Computed values

With r2SCAN, we obtain for a film of largely disordered La3Ru on a-HfSiO4, with 7 interfacial O atoms per nm² (remark: a learned potential made the glass; this method failed its lab check) an effective work function of 3.554 eV.
With r2SCAN, we obtain for CoNi on amorphous HfSiO4 (remark: a learned potential made the glass; this method failed a lab check: effective work function on HfO₂) an effective work function of 4.495 eV.
Calculations on Al3Be on amorphous SiO2 with r2SCAN (remark: a learned potential made the glass) yield an effective work function of 3.847 eV, a work function of the parted electrode of 4.125 eV and a unrelaxed work of separation of 0.890 J/m².
Calculations on a film of crystalline Pt3Ta on a-HfO2 with r2SCAN (remark: a learned potential made the glass; this method failed its lab check) yield an effective work function of 4.645 eV.
Calculations on CuSi3 on amorphous ZrO2 with r2SCAN (remark: a learned potential made the glass; this method failed a lab check: effective work function on HfO₂) yield an effective work function of 3.835 eV.
Calculations on a film of crystalline NbPd on a-ZrO2, with 4.5 interfacial O atoms per nm² with r2SCAN (remark: a learned potential made the glass; this method failed its lab check) yield an effective work function of 4.106 eV.
With r2SCAN, we obtain for a film of crystalline Pd3W on a-HfSiO4, with 4.5 interfacial O atoms per nm² (remark: a learned potential made the glass; this method failed its lab check) an effective work function of 5.646 eV.
With r2SCAN, we obtain for a film of largely disordered Sr on a-HfO2, with 7 interfacial O atoms per nm² (remark: a learned potential made the glass; this method failed its lab check) an effective work function of 3.319 eV.
Calculations on a film of largely disordered Ta3Ca on a-ZrO2, with 2 interfacial O atoms per nm² with r2SCAN (remark: a learned potential made the glass; this method failed its lab check) yield an effective work function of 3.606 eV.
Calculations on a film of GaZr on a-ZrO2 with r2SCAN (remark: a learned potential made the glass; this method failed a lab check: effective work function on HfO₂) yield an effective work function of 3.847 eV.
With r2SCAN, we obtain for a film of crystalline W3MoN4 on a-HfSiO4, with 4.5 interfacial O atoms per nm² (remark: a learned potential made the glass; this method failed its lab check) an effective work function of 5.164 eV.
With r2SCAN, we obtain for Mg3Ir on amorphous ZrO2 (remark: a learned potential made the glass; this method failed a lab check: effective work function on HfO₂) an effective work function of 3.557 eV.
Calculations on crystalline Mo3HfC4 on amorphous HfO2 with 7 O/nm² between them with r2SCAN (remark: a learned potential made the glass; this method failed its lab check) yield an effective work function of 4.282 eV.
Calculations on largely disordered Zr3Ni on amorphous Al2O3 with 7 O/nm² between them with r2SCAN (remark: a learned potential made the glass; this method failed its lab check) yield an effective work function of 3.299 eV.
Calculations on a film of crystalline HfZr on a-Al2O3 with r2SCAN (remark: a learned potential made the glass; this method failed its lab check) yield an effective work function of 3.612 eV.
Calculations on crystalline Ta3VN4 on amorphous ZrO2 with 4.5 O/nm² between them with r2SCAN (remark: a learned potential made the glass; this method failed its lab check) yield an effective work function of 4.516 eV.
With r2SCAN, we obtain for crystalline Nb on amorphous ZrO2 (remark: a learned potential made the glass; this method failed its lab check) an effective work function of 3.579 eV.
With r2SCAN, we obtain for a film of crystalline NbRh on a-HfO2 (remark: a learned potential made the glass; this method failed its lab check) an effective work function of 4.111 eV.
Calculations on a film of crystalline Ag on a-ZrO2, with 2 interfacial O atoms per nm² with r2SCAN (remark: a learned potential made the glass; this method failed its lab check) yield an effective work function of 5.193 eV.
Calculations on AgNb on amorphous SiO2 with r2SCAN (remark: a learned potential made the glass) yield an effective work function of 3.792 eV, a work function of the parted electrode of 3.931 eV and a unrelaxed work of separation of 0.268 J/m².
With r2SCAN, we obtain for Co3Ag on amorphous SiO2 (remark: a learned potential made the glass) an effective work function of 3.910 eV, a work function of the parted electrode of 4.012 eV and a unrelaxed work of separation of 0.351 J/m².
With r2SCAN, we obtain for a film of AgRu on a-ZrO2 (remark: a learned potential made the glass; this method failed a lab check: effective work function on HfO₂) an effective work function of 3.963 eV.
With r2SCAN, we obtain for a film of crystalline NbZrC2 on a-HfO2 (remark: a learned potential made the glass; this method failed its lab check) an effective work function of 4.095 eV.
With r2SCAN, we obtain for a film of crystalline Zr3TaN4 on a-ZrO2, with 4.5 interfacial O atoms per nm² (remark: a learned potential made the glass; this method failed its lab check) an effective work function of 4.023 eV.